Computed values

[BLYP] monoclinic rhodium niobium oxide RhNbO₄ in P2/c, #13 (remark: doubtful: it includes the strain energy of another functional's geometry): ΔHf = -1.84 eV/atom
[r²SCAN+SOC] tetragonal intermetallic Mg₂InBi in P4/mmm, #123, Pb_Bi, 1 out of 8: average DOS within approximately ±0.4 eV of the Fermi level = 0.353 states/eV per atom
[HSE06] tetragonal calcium platinum aluminum germanide CaPt₂AlGe in P4/nmm, #129, neutral Ca_Al, 30-atom supercell: average DOS within approximately ±0.4 eV of the Fermi level = 0.419 states/eV per atom
[r²SCAN] (101̄1)-oriented hexagonal zirconium cobalt silicide ZrCo₆Si₆ surface in P6/mmm, #191, slab thickness = 7.3 Å: E_vac − EF = 5.02 eV
[PBEsol] rhombohedral ordered Ta₀.₅Nb₀.₅Mo₆ in R3̄, #148: incompressibility = 269 GPa
[PBEsol] monoclinic Ga₂Cd₃GeO₈ in Cm, #8, neutral Va_O (site 7 of 8), 28-atom host supercell, chemical potentials taken from the elemental phases: formation energy = 4.39 eV
[r²SCAN] rhombohedral Al₄N₂PAs in R3m, #160, neutral As_Al (site 4 of 4), 32-atom supercell: average DOS within approximately ±0.4 eV of the Fermi level = 0.102 states/eV per atom
[r²SCAN] hexagonal tantalum zinc gallium carbide Ta₄ZnGaC₂ in P6̄m2, #187: volume per atom = 14.2 Å3/atom
[PBEsol+DMFT] tetragonal manganese silver tin selenide Mn₂AgSnSe₄ in I4̄2m, #121: maximum dynamically screened moment of a d shell in the paramagnetic state = 4.263 μ_B, maximum short-time (τ = 0) d-shell moment = 4.326 μ_B
[r²SCAN+D3(BJ)] monoclinic Re₂Mo₃S₇Te₃ in Cm, #8, free-standing 2D crystal, 1 layer thick: mean nearest-neighbour distance = 2.437 angstrom, geometric thickness (center to center of the outermost atoms) = 3.699 angstrom, lattice parameter a = 3.216 angstrom, unit-cell parameter b = 28.85 angstrom
[PET-OMat-S (machine-learned potential)] NiIn5 in I4/mcm, neutral Ni vacancy, 24-atom cell, In-rich: formation energy = 0.44 eV
[optPBE-vdW] (1 1 0)-oriented cubic intermetallic TaRhCoZn surface in F4̄3m, #216, slab thickness = 8.5 Å: E_vac − EF = 4.73 eV